At the RPBE//rev-vdW-DF2 level, CH3CH2OH(ad) → CH2CH2OH(ad) + H(ad) on Cp/Rh(111) (Cp precoverage 1.9 × 10¹⁴ cm⁻²) (1.57 nm² surface supercell) (remark: not checked against measurements) shows a ΔE of reaction with adsorbates at infinite separation of 0.40 eV.

According to rev-vdW-DF2, an ordered monolayer of the thiol C18H38S (R-SH → RS* + H*, R = octadecyl, H* on a surface anion) on bare α-Al2O3(0001) (2.56 molecules per nm², 1 per cell) (remark: this kind of calculation missed its lab check) has a z_max(molecules) − z_max(uncoated surface), excluding H atoms of 12.6 Å.

According to DD-r²SCAN, Te on Si's site next to interstitial O in diamond cubic Si (Fd-3m) (net spin 1 μB at charge +1 and 0 μB at charge 0) (remark: depends on the cell's size; such barriers missed their lab check, and real ones can be far lower) has an activation barrier for capture of an electron at charge +1, Marcus model of 0.31 eV.

At the PBEsol on HSE06 geometries level, B on Ga's site next to Ga on As's site in zinc-blende GaAs (F-43m) (charge +1, spin 1/2, about Cs symmetry, nucleus: Ga with 4 As at 2.45 to 2.48 Å, 6.08 Å from the atom with the most spin, mean of 2 alike) (remark: probably depends on the cell's size) shows a spin-up minus spin-down electron count in the atom's Voronoi cell of 0.013 electrons.

At the r²SCAN+rVV10//rev-vdW-DF2 level, CH3C(CH2)CH3 on Si-terminated tetragonal WSi2(112) with 14.5 preadsorbed Si atoms/nm² (1.24 nm² surface supercell) (remark: the same calculation in rev-vdW-DF2 missed its lab check on clean surfaces; the surface itself rearranges; an adsorbed state may be short-lived; the search may have missed a lower arrangement of the layer) shows an E_ad (negative = bound) of -2.21 eV and a coverage-induced change in adsorption energy from the clean surface (positive if weaker) of -0.78 eV.

At the rev-vdW-DF2 level, the elementary step SiICH3* → CH3* + SiI* over Si/Ti-terminated C54-TiSi2(131) with lattice axes ordered a < b < c (remark: not checked against measurements) shows a ΔE of reaction with adsorbates at infinite separation of -0.32 eV.

At the r²SCAN level, TaC (Fm-3m) (under uniaxial tension along [110], all other stress components relaxed) shows an ε_trans along [001] at ε_axial = +1% of -0.1 %, an ε_trans along [001] at ε_axial = +2.5% of -0.2 %, an ε_trans along [001] at ε_axial = +5% of -0.6 % and an ε_trans along [001] at ε_axial = +7.5% of -1.0 %.

According to CCSD(T)//ωB97X-D3(BJ), the gas-phase oxidative addition Pt(CH3)2(CO)2 + GeH4 → PtH(GeH3)(CH3)2(CO)2 (remark: the same calculation in ωB97M-V missed its lab check on activation energies; its basis overbinds saddles with such heavy atoms, so the barrier is probably too low) has a ΔH‡(298 K) relative to separated reactants on the singlet surface of 75.1 kJ/mol.

According to PBEsol ΔSCF on r²SCAN geometries, Re on In's site in bixbyite In2O3 (Ia-3) (charge +4, on the In site with 6 O at 2.13 to 2.23 Å, atom: In with 6 O at 2.11 to 2.48 Å, 3.5 Å from the defect) (remark: such values missed their lab check, which had only other elements) has an In 3d binding energy shift with respect to the corresponding site in the pristine bulk of 1.48 eV and an In 3d BE shift referenced to the mean over In sites in the pristine host of 1.45 eV.

According to r²SCAN, an O vacancy with added N near the interface of amorphous HfO2 on amorphous In3GaZn2O8 (0.5 Å into the amorphous In3GaZn2O8 from interface 2) (remark: one site in one model; the glass itself may hold the carrier; the defect moves or rebonds away from this site; the same calculation in HSE06 missed its lab check) has a defect level (+5/+1) above E_V of a-In3GaZn2O8 of 0.55 eV.

According to ωB97X-D3(BJ), the gas-phase silyl-transfer TS leading from the reactants VOCl3 and Si2Cl6 to the products VO(SiCl3)Cl2 and SiCl4 (singlet reaction channel) has a r_Si–Cl (forming bond) of 2.32 Å and a Mayer bond order between the bond-forming Si and Cl atoms of 0.65.

According to CCSD(T)//ωB97X-D3(BJ), the formation of the SiH3⁺/Rh(CO)3⁻ ion pair in electron collisions with free Rh(SiH3)(CO)3 molecules (remark: not checked against measurements) has a thermochemical onset at 0 K of 8.63 eV.

According to r²SCAN+rVV10//rev-vdW-DF2, CH2CHCHCH2 adsorbate on Ni2Al3(10-11), Al-terminated (remark: the same calculation in rev-vdW-DF2 missed its lab check) has an E_ad (negative = bound) of -2.79 eV and a formation energy (reference species: CH4(g), H2(g)) of 2.56 eV.

According to PBE0-D3(BJ)/SMD//B3LYP-D4, H3PO4-mediated Si–N bond cleavage in the Si(NH2)3-NH2 cluster model of SiN_x in water (microsolvated by 6 extra waters, 1 mol/L etchant, associative route) (remark: this method missed its lab check; ωB97M-V's Si-N barriers are far below those from measured etch rates) has an activation free energy at 25 °C (largest rise from the reactants or any earlier minimum) of 46.9 kJ/mol and a log10 of the per-bond transition state theory rate in s⁻¹ at 25 °C in 1 M etchant of 4.6.

At the HSE level, silicon dangling bond with two Si neighbors and one O neighbor, near the interface of a HfO2/SiO2 bilayer on Si(001) (0.6 Å into the Si from interface 1, the upper (001) face of Si against SiO2, total charge 0, reaction: Si• + HCl → Si-Cl + H) (remark: one path at one site in one model; not checked against measurements) shows an E(separated products) − E(separated reactants) of 0.74 eV.

At the binary-encounter-Bethe (BEB) theory on G0W0 levels//ωB97X-D3(BJ) level, gaseous ZrCl3(dmp) (name: trichloro(3-dimethylaminopropyl)zirconium) (remark: not checked against measurements) shows an electron collisional ionisation rate coefficient in a Maxwellian plasma with kT_e = 2 eV of 7e-16 m³/s, an electron collisional ionisation rate coefficient in a Maxwellian plasma with kT_e = 3 eV of 6.2e-15 m³/s, an electron collisional ionisation rate coefficient in a Maxwellian plasma with kT_e = 5 eV of 4.2e-14 m³/s and an electron collisional ionisation rate coefficient in a Maxwellian plasma with kT_e = 10 eV of 2.2e-13 m³/s.

According to r²SCAN+rVV10, the band of the Si-O stretch of OH bonded to Si (mixed with the antisymmetric Si-N stretch of NH bonded to two Si; the lower in wavenumber of 2 such; 6 modes per cell) on β-Si3N4(0001) covered with OH (6.0 nm⁻²) and NH (6.0 nm⁻²) (1.5 nm² supercell) (remark: not checked against measurements) has an out-of-plane IR intensity per cell of 0.0 km/mol.

At the r²SCAN level, the F-In pair (F_O–In_Sn) in α-SnO (charge 0, atom: O with 3 Sn at 2.16 to 2.23 Å, 1 In at 2.41 Å and 1 F at 2.70 Å, 2.4 Å from the defect) shows a ground-state Bader charge of O of -1.30 e and a defect-induced change in the Bader charge on oxygen of 0.02 e.

According to HSE06-D3(BJ) on r²SCAN+rVV10 geometries, a bilayer of GaSe-type GaInSe2 (Se-In-Ga-Se from the bottom) on SnSe2 in AbC CaaC stacking (sites lettered from the bottom, anions in capitals, strained to a common lattice) (remark: not checked against measurements) has an electrostatic potential jump from the vacuum below to the vacuum above of 272.5 mV.

At the HSE06 (partly with r²SCAN force constants) + T-matrix and Boltzmann transport level, substitutional Mn on the Zn site in ZnInGaO4 (R3m) (ordered configuration, +1 charge state, 4 unpaired spins, carrier scattering excluded, defect density 1e20 cm⁻³) (remark: the same calculation in r2SCAN missed its lab check on dopants that give free carriers; leaves out scattering by the defect's spin or reorientation; the real, disordered material conducts heat much less well) shows a ⟨τ_ph-def⁻¹⟩ at 0.5 THz (mass difference only) of 0.00013 ns⁻¹, a ⟨τ_ph-def⁻¹⟩ at 1 THz (mass difference only) of 0.0022 ns⁻¹, a ⟨τ_ph-def⁻¹⟩ at 1.5 THz (mass difference only) of 0.013 ns⁻¹, a ⟨τ_ph-def⁻¹⟩ at 2 THz (mass difference only) of 0.047 ns⁻¹, a ⟨τ_ph-def⁻¹⟩ at 3 THz (mass difference only) of 0.55 ns⁻¹ and a ⟨τ_ph-def⁻¹⟩ at 4 THz (mass difference only) of 2.6 ns⁻¹.

At the LAK on r²SCAN geometries level, a Ga atom (bonded to 4 O; 3.01 Å from the defect) at an O vacancy holding one H (charge -1; as H on metal; the missing O was bonded to 1 In and 2 Ga; nearest metals Ga at 1.6 Å, Ga at 2.0 Å, In at 2.2 Å, Ga at 3.3 Å and Ga at 3.3 Å) in amorphous InGaO_x (In/Ga = 1/5) (remark: such values missed their lab check; a learned potential made the glass; metals trap two of the electrons, and in HSE06 such forms are almost never as stable as charge +1) shows a NQCC C_Q for Ga-71 of 23.9 MHz.

At the HSE level, W_Ga + F near the interface of amorphous HfO2 on amorphous InGaZnO4 (1.4 angstroms inside the InGaZnO4 (amorphous) from interface 1) (remark: one site in one model; this method missed its lab check) shows an isotropic hyperfine coupling constant A_iso of the 183W nucleus with the most spin density, charge state +1 of -165.9 MHz.

According to r²SCAN, an O atom (bonded to 2 In and 1 Ga; 3.56 Å from the defect) at an O vacancy with one H 2.9 Å away (charge -1; as H on metal; the missing O was bonded to 1 In and 2 Ga; the metals nearest to the vacant site are Ga at 1.4 Å, Ga at 1.6 Å, In at 2.2 Å, Ga at 2.8 Å and Ga at 3.5 Å) in amorphous In-Ga-Zn-O (In:Ga:Zn = 2:3:1) (remark: such values missed their lab check; a learned potential made the glass; metals trap two of the electrons, and in HSE06 such forms are almost never as stable as charge +1) has a ¹⁷O quadrupolar coupling constant C_Q of 5.31 MHz and an EFG asymmetry parameter η of 0.62.

According to transition-state theory on RPBE//r²SCAN+rVV10, the reaction BH3(g) → BH2* + H* (dissociative adsorption) at the two atoms of one dimer (bare Si and bare Si) on 3C-SiC(001)-2×1, otherwise covered with H (surface cell area 1.52 nm²) (remark: r2SCAN+rVV10 missed its lab check on barriers) has a log10 of the rate constant in s⁻¹ from the adsorbed state at 1100 °C of 11.8, a log10 of the rate constant in s⁻¹ from the adsorbed state at 1350 °C of 11.9 and a log10 of the rate constant in s⁻¹ from the adsorbed state at 1600 °C of 12.0.